Simulation summary

Compound  System  Functional  Remark  Algebraically smallest eigenvalue of Pij, the elastic dipole tensor, in the +1 charge state with EF at the valence-band edge (positive if the crystal expands) [eV]  Middle of the three eigenvalues of the elastic dipole P, charge state q = +1, Fermi level pinned at the VBM, P > 0 for expansion [eV]  Highest principal component of the elastic dipole tensor, P_max (charge state +1, Fermi level at the valence band maximum, positive for expansion of the host) [eV]
hexagonal GaN  Mn-Zn pair (Mn_{Ga}–Zn_{Ga}), in its lowest form at each charge  DD-r2SCAN  not checked against measurements  -1.7  1.5  1.5